DFT results

With r2SCAN-L, we obtain for vanadium selenide (VSe) (P63/mmc) (remark: not the ground state) a density of states within about 0.4 eV of the Fermi level of 0.348 states/eV per atom, a spin polarisation near the Fermi level of 35.48 % and a largest spin moment on one atom of 2.588 μB.
With HSE06, we obtain for the In_{Si} defect in tantalum silicide (Ta2Si) (I4/mcm) (25% In) a density of states within about 0.4 eV of the Fermi level of 0.432 states/eV per atom.
Calculations on the Ga_{In} defect (10-fold site) in intermetallic Ag4In5 (C2/m) (1 in 15) with LDA yield a density of states within about 0.4 eV of the Fermi level of 0.305 states/eV per atom.
With HSE06, we obtain for rubidium uranium copper sulfide (RbUCuS3) (Cmcm) a density of states within about 0.4 eV of the Fermi level of 0.000 states/eV per atom and a largest spin moment on one atom of 1.908 μB.
Calculations on a neutral V-on-Ti antisite (site 3 of 3) in Ti3VC2P2 (P3m1) (32-atom cell) with PBEsol yield a density of states within about 0.4 eV of the Fermi level of 0.446 states/eV per atom.
With OFR2, we obtain for the Ir_{Co} defect in B2 CoGa (Pm-3m) (1 in 16) (remark: doubtful) a density of states within about 0.4 eV of the Fermi level of 0.452 states/eV per atom, a spin polarisation near the Fermi level of 19.03 %, a net spin moment of the cell of 2.49 μB and a largest spin moment on one atom of 0.703 μB.
With HSE06, we obtain for the V_{Ge}× defect in lanthanum silver aluminum germanide (La3AgAl3Ge2) (P31m) (27-atom cell) a density of states within about 0.4 eV of the Fermi level of 0.390 states/eV per atom.
Calculations on ruthenium silver oxide (RuAgO4) (P-1) with HSE06 yield a density of states within about 0.4 eV of the Fermi level of 0.254 states/eV per atom.
With vdW-DF-cx, we obtain for a neutral C vacancy (site 2 of 3) in Nb6C3N (R3) (40-atom cell) a density of states within about 0.4 eV of the Fermi level of 0.436 states/eV per atom.
With r2SCAN, we obtain for the V_{Nb}× defect (site 1 of 3) in intermetallic Nb7Ru (I4/mmm) (32-atom cell) a density of states within about 0.4 eV of the Fermi level of 0.898 states/eV per atom.
With r2SCAN, we obtain for vanadium substituting for Nb (site 2 of 3) in intermetallic Nb5Ir4Zn (P4/mmm) (1 in 20) a density of states within about 0.4 eV of the Fermi level of 0.781 states/eV per atom.
Calculations on the O_{i}× defect in iridium boride (Ir2B3) (P63/mmc) (70-atom cell) with r2SCAN (remark: doubtful: the cells may differ in a second way, such as a distortion that only some of them made, so their differences needn't come from the stated change) yield a density of states within about 0.4 eV of the Fermi level of 0.190 states/eV per atom.
Calculations on TiVInC (P-3m1) with r2SCAN+rVV10 yield a density of states within about 0.4 eV of the Fermi level of 0.511 states/eV per atom.
Calculations on the Fe_{V} defect in hafnium titanium vanadium sulfide (Hf2TiV2S10) (P-3m1) (1 in 6) with rVV10 (remark: doubtful: the cells may differ in a second way, such as a distortion that only some of them made, so their differences needn't come from the stated change) yield a density of states within about 0.4 eV of the Fermi level of 0.432 states/eV per atom and a spin polarisation near the Fermi level of 38.32 %.
With LDA, we obtain for the V_{S}× defect (site 1 of 7) in NbW3S7Te (P3m1) (36-atom cell) a density of states within about 0.4 eV of the Fermi level of 0.249 states/eV per atom.
Calculations on hafnium niobium platinum germanide (HfNbPt2Ge2) (Pmn21) with AM05 yield a density of states within about 0.4 eV of the Fermi level of 0.481 states/eV per atom.
With r2SCAN+D3(BJ)-ATM, we obtain for the V_{Se}× defect (next to 4 Mo) in Chevrel-phase NaMo6Se8 (30-atom cell) (remark: doubtful: the average over energy may be far from the value at the Fermi level itself, and can even change the other way) a density of states within about 0.4 eV of the Fermi level of 0.411 states/eV per atom.
Calculations on intermetallic Fe2RhAu (P4/mmm) with r2SCAN yield a density of states within about 0.4 eV of the Fermi level of 0.632 states/eV per atom, a spin polarisation near the Fermi level of -61.28 % and a largest spin moment on one atom of 3.273 μB.
Calculations on the Si_{As} defect (next to 6 Hf) in HfTiAsP (P-6m2) (25% Si) with PBEsol yield a density of states within about 0.4 eV of the Fermi level of 0.450 states/eV per atom.
With HSE06, we obtain for the Sb_{S} defect in Sc2CS (P63/mmc) (1 in 8) a density of states within about 0.4 eV of the Fermi level of 0.075 states/eV per atom.
With r2SCAN, we obtain for the N_{i}× defect in intermetallic CoNi4Cu3 (P2/m) (32-atom cell) a density of states within about 0.4 eV of the Fermi level of 0.927 states/eV per atom, a spin polarisation near the Fermi level of -53.19 %, a net spin moment of the cell of 14.07 μB and a largest spin moment on one atom of 2.059 μB.
With PBEsol, we obtain for Co substituting for Cu in LaNi4Cu (F-43m) (1 in 4) a density of states within about 0.4 eV of the Fermi level of 1.147 states/eV per atom, a spin polarisation near the Fermi level of -25.37 %, a net spin moment of the cell of 4.602 μB and a largest spin moment on one atom of 1.894 μB.
Calculations on a neutral Zr vacancy (site 3 of 3) in HfZr2N3 (P-6m2) (48-atom cell) with HSE06 yield a density of states within about 0.4 eV of the Fermi level of 0.208 states/eV per atom.
Calculations on intermetallic Nb2Pd9In (P4/mmm) with PBEsol yield a density of states within about 0.4 eV of the Fermi level of 0.765 states/eV per atom.